When Br2 Cl4 K2 Mn1 [I4/mmm, #139] (+2.4% isotropic strain within the (001) plane) is calculated with DFT-HSE06, the relative change in the (001) interplanar spacing is -2.333 %.
We ran DFT-r2SCAN on SrTiPt2Ga [I-4m2] (-1% biaxial strain in the (001) plane) and found that its relative change in the (001) interplanar spacing is 1.068 %.
We ran DFT-r2SCAN on Ti2 W1 [I4/mmm, #139] (-1.5% isotropic strain within the (001) plane) and found that its relative change in the (001) interplanar spacing is 1.851 %.
When Ag1 B1 Hg2 Se4 [I-4, #82] (-0.8% isotropic strain within the (001) plane) is calculated with DFT-r2SCAN, the relative change in the (001) interplanar spacing is 1.095 %.
When Ag1 In1 Mn2 Te4 [I-42m, #121] (+1.5% isotropic strain within the (001) plane) is calculated with DFT-HSE06, the relative change in the (001) interplanar spacing is -2.070 %.
We ran DFT-PBEsol on As2 Cd1 [I4_122, #98] (-3% isotropic strain within the (001) plane) and found that its relative change in the (001) interplanar spacing is 2.674 %.
When Cd1 Se4 Sn1 Zn1 [I-4, #82] (-1% isotropic strain within the (001) plane) is calculated with DFT-r2SCAN, the relative change in the (001) interplanar spacing is 1.095 %.
When Pd5 Ti3 [P4/mmm, #123] (+3% isotropic strain within the (001) plane) is calculated with DFT-r2SCAN, the relative change in the (001) interplanar spacing is -2.509 %.
When Co2 Cu1 Ti3 [P4/mmm, #123] (-3% isotropic strain within the (001) plane) is calculated with DFT-r2SCAN, the relative change in the (001) interplanar spacing is 3.399 %.
When Ga2 Te3 [I4_1md, #109] (-0.75% isotropic strain within the (001) plane) is calculated with DFT-r2SCAN, the relative change in the (001) interplanar spacing is 0.336 %.
When Cd1 F4 In2 [I4/mmm, #139] (+2.4% isotropic strain within the (001) plane) is calculated with r²SCAN+rVV10, the relative change in the (001) interplanar spacing is -1.978 %.
When anatase TiO2 [I4_1/amd, #141] (+1.6% isotropic strain within the (001) plane) is calculated with DFT-PBEsol, the relative change in the (001) interplanar spacing is -2.264 %.
When Co1 Ta2 [I4/mcm, #140] (-2% isotropic strain within the (001) plane) is calculated with DFT-r2SCAN, the relative change in the (001) interplanar spacing is 1.546 %.
When BiCuSeO [P4/nmm] (-0.75% biaxial strain in the (001) plane) is calculated with DFT-PBEsol, the relative change in the (001) interplanar spacing is 0.963 %.
When Ag1 Ga1 Hg2 Te4 [I-42m, #121] (+2.4% isotropic strain within the (001) plane) is calculated with DFT-r2SCAN, the relative change in the (001) interplanar spacing is -3.351 %.
When Co1 Ga2 Se4 [I-42m, #121] (+1.5% isotropic strain within the (001) plane) is calculated with DFT-HSE06, the relative change in the (001) interplanar spacing is -1.397 %.
We ran DFT-r2SCAN on B1 In2 P3 [I-4m2, #119] (-1% isotropic strain within the (001) plane) and found that its relative change in the (001) interplanar spacing is 0.749 %.
When O5 S1 Sc2 Sr3 [P4/mmm, #123] (+1.5% isotropic strain within the (001) plane) is calculated with DFT-r2SCAN, the relative change in the (001) interplanar spacing is -1.289 %.
When TlTeS [P1] (+2.25% biaxial strain in the (001) plane) is calculated with DFT-r2SCAN, the relative change in the (001) interplanar spacing is -2.280 %.
When Hg1 Nb1 Rh2 [I4/mmm, #139] (+1% isotropic strain within the (001) plane) is calculated with DFT-r2SCAN, the relative change in the (001) interplanar spacing is -1.210 %.
When scheelite LuNbO4 (+0.5% isotropic strain within the (001) plane) is calculated with DFT-r2SCAN, the relative change in the (001) interplanar spacing is -0.321 %.
We ran DFT-r2SCAN on scheelite-type CaMoO4 [I4_1/a, #88] (-1% isotropic strain within the (001) plane) and found that its relative change in the (001) interplanar spacing is 0.781 %.
When Al1 Cu1 Ni2 [I4/mmm, #139] (+0.5% isotropic strain within the (001) plane) is calculated with DFT-r2SCAN, the relative change in the (001) interplanar spacing is -0.755 %.
We ran DFT-PBEsol on Cr1 Ti4 [I4/m, #87] (+3% isotropic strain within the (001) plane) and found that its relative change in the (001) interplanar spacing is -2.126 %.